First-principles data

Sn2SiGe (space group P63mc) by MACE-MPA-0 (machine-learned potential) -> volume 28 Å³/atom
SrRu2Ge2 (space group I4/mmm) by MACE-MPA-0 (machine-learned potential) -> volume 20 Å³/atom
Ba3Sr3SnGeO2 (space group R-3m) by vdW-DF2 -> volume 32 Å³/atom
CoRuPt2Ni3 (space group Imm2) by DFT (r2SCAN) -> volume 13 Å³/atom